At the r2SCAN level, MoCo2Ti (I4/mmm) (at 2.5 GPa) shows a volume strain εV of -1.063 %.